Calculated properties

InGaNSb (space group No. 160) | SCAN | formation energy from the elements: 0.08 eV/atom
TaReS2Se2 (space group P-6m2) | MACE-MPA-0 (machine-learned potential) (remark: doubtful: it includes the strain energy of another functional's geometry) | formation energy from the elements: -0.51 eV/atom
IrCuAl₃ (space group No. 156) | PET-OMat-S (machine-learned potential) | formation energy from the elements: -0.59 eV/atom
Cd₂SeSO₈ (space group No. 38) | PBE+D3(BJ) | CBM effective mass: 0.41 m0
ordered Sn₀.₇₅Si₀.₂₅O₂ (space group No. 3) | PBE | theoretical lowest direct band-gap energy E_dir: 1.756 eV
scheelite-type YCrO₄ | PW91 | density of electronic states g(E) within roughly 0.4 eV on either side of the Fermi level: 0.354 states/eV per atom | spin polarisation of the electronic states near the Fermi level: 94.19 % | maximum spin magnetic moment on a single atom: 0.910 Bohr magnetons
B4AlSbAs4 (space group Cm), +4.5% shear strain between [010] and [001] | PBEsol | theoretical lowest direct band-gap energy E_dir: 0.736 eV
SrCd₂As₂ (space group No. 164), +1% uniaxial strain along [1-100] | PET-MAD-S 1.6 (machine-learned potential) | strain energy: 0.640 meV atom⁻¹ | applied uniaxial stress (σ > 0 for tension): 0.800 GPa